DFT results

β-Si3N4(0001) with surface densities of 6.0 nm⁻² for NH2 and 6.0 nm⁻² for NH, band of the scissor of NH2 bonded to Hf and Si (one mode per cell) at the reacting site after the step N-H* + Hf(NEtMe)4 → N-Hf(NEtMe)3* + HNEtMe, 1.5 nm² per periodic cell by DFT (PBEsol) (remark: such values missed their lab check in r2SCAN+rVV10; the product may have lower forms) => harmonic frequency 1504 cm^-1
amorphous mixed oxide of indium, gallium and zinc in the atomic proportions 1:2:1, Ga atom (neighbours O at 1.85, 1.92, 1.93 and 2.03 Å; H at 1.67 Å; nearest metal Zn at 2.84 Å; 1.67 Å from the defect) at interstitial H (charge -1; as H on metal; nearest metals Ga at 1.7 Å, Zn at 1.7 Å, Ga at 2.5 Å, Zn at 2.7 Å and Ga at 3.0 Å) by HSE06 on r2SCAN geometries (remark: such values missed their lab check; a learned potential made the glass; usually not the lowest form at this charge; includes a lasting rearrangement of the glass) => ⁷¹Ga quadrupolar coupling constant C_Q -9.4 MHz, quadrupolar asymmetry parameter ηQ 0.13